First-principles data

Compound  Space group  System  Theory  Remark  Isotropic hyperfine parameter a for ²⁷Al [MHz]  Axial part b of the aluminum-27 hyperfine interaction (A∥ = A<sub>iso</sub> + 2b) [MHz]
alpha-Al2O3  R-3c  Cl on O's site next to a vacancy of O, charge 0, spin 1/2, about C1 symmetry, nucleus: Al with 5 O at 1.82 to 2.06 Å, 2.56 Å from the atom with the most spin  r2SCAN on HSE06 geometries  the isotropic part lacks core polarization  453  22.8